DFT results

W–Pb–Te–O glass (12.6 at.% W, 6.9 at.% Pb, 11.9 at.% Te and 68.6 at.% O) was studied in r2SCAN with HSE06's shift (remark: a learned potential made the glass), where its calculated band gap energy by the Tauc method equals 3.75 eV and its refractive index n at λ = 633 nm equals 2.096.

Hf–Al–O–N glass (28.4 at.% Hf, 9.5 at.% Al, 44.8 at.% O and 17.4 at.% N) was studied in r2SCAN with HSE06's shift (remark: a learned potential made the glass), where its calculated band gap energy by the Tauc method equals 3.71 eV and its refractive index n at λ = 633 nm equals 2.215.

Si–Al–Na–O glass (26.6 at.% Si, 5.5 at.% Al, 4.4 at.% Na and 63.6 at.% O) was studied in r2SCAN with HSE06's shift (remark: a learned potential made the glass), where its calculated band gap energy by the Tauc method equals 6.84 eV and its refractive index n at λ = 633 nm equals 1.477.

Within r2SCAN with HSE06's shift, Al–Hf–Sr–Nb–O glass (14 at.% Al, 12 at.% Hf, 10.5 at.% Sr, 2.3 at.% Nb and 61.2 at.% O) (remark: a learned potential made the glass) is found to have a calculated band gap energy by the Tauc method of 5.08 eV and a refractive index n at λ = 633 nm of 1.843.

Ta–Ti–Hf–O glass (19.3 at.% Ta, 9.3 at.% Ti, 1.5 at.% Hf and 69.9 at.% O) was studied in r2SCAN with HSE06's shift (remark: a learned potential made the glass), where its calculated band gap energy by the Tauc method equals 4.38 eV and its refractive index n at λ = 633 nm equals 2.164.

amorphous Ge19Te47Se34 was studied in r2SCAN with HSE06's shift (remark: a learned potential made the glass; this method failed a lab check: Tauc gap, between like materials), where its calculated band gap energy by the Tauc method equals 0.879 eV.

Within r2SCAN with HSE06's shift, GeSiTeSe glass (atomic ratio Ge:Si:Te:Se = 10:11:68:11) (remark: a learned potential made the glass; this method failed a lab check: Tauc gap, between like materials) is found to have a calculated band gap energy by the Tauc method of 0.678 eV.

Within r2SCAN with HSE06's shift, amorphous Si70Ba20Y10 oxynitride with 16% N (remark: a learned potential made the glass) is found to have a calculated band gap energy by the Tauc method of 5.58 eV and a refractive index n at λ = 633 nm of 1.688.

Within r2SCAN with HSE06's shift, Zr–Mg–La–Hf–O glass (13.4 at.% Zr, 9.9 at.% Mg, 9.2 at.% La, 5.7 at.% Hf and 61.8 at.% O) (remark: a learned potential made the glass) is found to have a calculated band gap energy by the Tauc method of 5.40 eV and a refractive index n at λ = 633 nm of 2.033.

Within r2SCAN with HSE06's shift, Ta–Y–O glass (18.3 at.% Ta, 14.4 at.% Y and 67.3 at.% O) (remark: a learned potential made the glass) is found to have a calculated band gap energy by the Tauc method of 4.93 eV and a refractive index n at λ = 633 nm of 2.049.

Al–Si–Zr–B–O–N glass (14.7 at.% Al, 14.7 at.% Si, 6 at.% Zr, 4.4 at.% B, 40.3 at.% O and 19.9 at.% N) was studied in r2SCAN with HSE06's shift (remark: a learned potential made the glass), where its calculated band gap energy by the Tauc method equals 4.11 eV and its refractive index n at λ = 633 nm equals 1.860.

Within r2SCAN with HSE06's shift, amorphous Si66Ca18B16 oxynitride with 61% N (remark: a learned potential made the glass) is found to have a calculated band gap energy by the Tauc method of 4.86 eV and a refractive index n at λ = 633 nm of 1.802.

Within r2SCAN with HSE06's shift, Si–Al–B–Mg–O glass (13.5 at.% Si, 10.8 at.% Al, 7.7 at.% B, 6.6 at.% Mg and 61.4 at.% O) (remark: a learned potential made the glass) is found to have a calculated band gap energy by the Tauc method of 6.56 eV and a refractive index n at λ = 633 nm of 1.555.

GeSiTe glass (atomic ratio Ge:Si:Te = 34:30:36) was studied in r2SCAN with HSE06's shift (remark: a learned potential made the glass; this method failed a lab check: Tauc gap, between like materials), where its calculated band gap energy by the Tauc method equals 0.634 eV.

Within r2SCAN with HSE06's shift, Al–Si–Zr–B–O–N glass (13.7 at.% Al, 9.9 at.% Si, 9.1 at.% Zr, 8.7 at.% B, 32.2 at.% O and 26.3 at.% N) (remark: a learned potential made the glass) is found to have a calculated band gap energy by the Tauc method of 3.85 eV and a refractive index n at λ = 633 nm of 1.996.

GeTeSe glass (atomic ratio Ge:Te:Se = 16:22:62) was studied in r2SCAN with HSE06's shift (remark: a learned potential made the glass; this method failed a lab check: Tauc gap, between like materials), where its calculated band gap energy by the Tauc method equals 1.28 eV.

Within r2SCAN with HSE06's shift, Ba–Si–Ge–O glass (14.1 at.% Ba, 12.9 at.% Si, 11 at.% Ge and 62 at.% O) (remark: a learned potential made the glass) is found to have a calculated band gap energy by the Tauc method of 5.25 eV and a refractive index n at λ = 633 nm of 1.695.

Al–Si–Ca–O–N glass (24.8 at.% Al, 9.9 at.% Si, 6.6 at.% Ca, 48.7 at.% O and 10 at.% N) was studied in r2SCAN with HSE06's shift (remark: a learned potential made the glass), where its calculated band gap energy by the Tauc method equals 5.35 eV and its refractive index n at λ = 633 nm equals 1.722.

amorphous Al90Si10 oxynitride with 27% N was studied in r2SCAN with HSE06's shift (remark: a learned potential made the glass), where its calculated band gap energy by the Tauc method equals 4.77 eV and its refractive index n at λ = 633 nm equals 1.774.

Within r2SCAN with HSE06's shift, Y–Zr–La–O glass (13.5 at.% Y, 13.1 at.% Zr, 10.8 at.% La and 62.6 at.% O) (remark: a learned potential made the glass) is found to have a calculated band gap energy by the Tauc method of 5.21 eV and a refractive index n at λ = 633 nm of 2.076.

Within r2SCAN with HSE06's shift, GeSiSbSe glass (atomic ratio Ge:Si:Sb:Se = 15:28:9:48) (remark: a learned potential made the glass; this method failed a lab check: Tauc gap, between like materials) is found to have a calculated band gap energy by the Tauc method of 1.39 eV.

Hf–Zr–Y–O glass (13.9 at.% Hf, 12.5 at.% Zr, 8.3 at.% Y and 65.3 at.% O) was studied in r2SCAN with HSE06's shift (remark: a learned potential made the glass), where its calculated band gap energy by the Tauc method equals 5.29 eV and its refractive index n at λ = 633 nm equals 2.111.

Within r2SCAN with HSE06's shift, amorphous Si oxynitride with 66% N (remark: a learned potential made the glass) is found to have a calculated band gap energy by the Tauc method of 4.95 eV and a refractive index n at λ = 633 nm of 1.874.

Hf–Si–O–N glass (18.9 at.% Hf, 16.8 at.% Si, 50.2 at.% O and 14.1 at.% N) was studied in r2SCAN with HSE06's shift (remark: a learned potential made the glass), where its calculated band gap energy by the Tauc method equals 4.28 eV and its refractive index n at λ = 633 nm equals 1.955.